Calculated properties

Task: estimate the hybrid DFT (HSE06) result for Ca1 Cd1 Mg2 O4 (Cmmm, no. 65).
Answer: formation energy -2.26 eV per atom

Task: estimate the optB88-vdW result for ordered Cd$_{0.2}$Hg$_{0.8}$Se$_{0.6}$Te$_{0.4}$ (Cm, no. 8) (remark: doubtful: it includes the strain energy of another functional's geometry).
Answer: formation energy -0.16 eV per atom

Task: estimate the optB88-vdW result for La2ScInO (P4/mmm).
Answer: formation energy -1.53 eV per atom

Q: What does RPA@r²SCAN give for Ca1 Pb1 Se2 (P4/mmm, no. 123)?
A: The formation energy is -1.45 eV per atom.

Task: estimate the rVV10 result for ordered ReS1.2Se0.8 (Cm).
Answer: formation energy -0.29 eV per atom

Task: estimate the DFT (r2SCAN) result for Ge2 O8 Sn1 Ti1 (Imm2, no. 44).
Answer: formation energy -2.16 eV per atom

Task: estimate the DFT (LDA) result for Cd2MnSe3 (P63mc) (remark: not the ground state; doubtful: it includes the strain energy of another functional's geometry).
Answer: formation energy -0.30 eV per atom

Task: estimate the DFT (LDA) result for Co3 V2 (I4/mmm, no. 139).
Answer: formation energy -0.15 eV per atom

Q: What does PET-OMat-S (machine-learned potential) give for Li4AuBr5 (R3m)?
A: The formation energy is -1.33 eV per atom.

Task: estimate the DFT (LDA) result for perovskite Ti$_3$AlC.
Answer: formation energy -0.65 eV per atom

Task: estimate the hybrid DFT (HSE06) result for ZnHfO3 (Amm2).
Answer: formation energy -2.44 eV per atom

Task: estimate the PET-MAD-S 1.6 (machine-learned potential) result for In1 Lu1 Ru2 Y2 (I4/mmm, no. 139).
Answer: formation energy -0.52 eV per atom